Q: What does r²SCAN give for a (10-10) slab of hexagonal scandium nickel aluminum germanide (Sc$_3$NiAl$_3$Ge$_2$) in P-62m, #189 (top layer Sc, then Ge)?
A: The average surface stress (f$_{xx}$ + f$_{yy}$)/2 (positive in tension) is 1.5 N/m.

Q: What does r2SCAN with HSE06 band edges give for Y vacancy in Y2(CN2)3 in C2/m (in equilibrium with the phases into which the crystal would decompose) (remark: further charges may be stable)?
A: The formation energy (charge +1, Fermi level at VBM) is 9.24 eV, the formation energy (charge -1, Fermi level at VBM) is 9.04 eV, the formation energy (charge -2, Fermi level at VBM) is 9.45 eV and the formation energy (charge -3, Fermi level at VBM) is 11.29 eV.

Q: What does r²SCAN give for neutral V$_{\mathrm{Ca}}$ in tetragonal calcium cobalt ruthenium boride (Ca$_2$CoRu$_3$B$_4$) in P-4m2, #115 (in the calcium-rich limit)?
A: The formation energy before relaxation is 3.82 eV and the total magnetic moment change ΔM is 0.0 Bohr magnetons.

Q: What does HSE06 give for H$_{\mathrm{i}}$-Al$_{\mathrm{Hf}}$ in orthorhombic hafnium dioxide in Pca2$_1$, #29 (remark: shallow levels aren't counted)?
A: The highest stable charge state is 1 e and the lowest charge at which the defect is stable is -2 e.